[LAK ΔSCF on r2SCAN geometries] In-Ga-O in the amorphous phase (In:Ga at. ratio 3:1), O atom (neighbours Ga at 1.86 Å (which has 5 O), Ga at 1.87 Å (5 O), In at 2.18 Å (5 O); 3.97 Å from the defect) at interstitial H (charge -1; as H on metal; nearest metals In at 1.8 Å, In at 1.9 Å, Ga at 2.8 Å, In at 3.1 Å and In at 3.4 Å) (remark: not checked against measurements; a learned potential made the glass; usually not the lowest form at this charge; without the cell's charged background, about 0.2 eV higher per unit of positive charge): ΔBE(O 1s) relative to the O mean in the defect-free film = 0.26 eV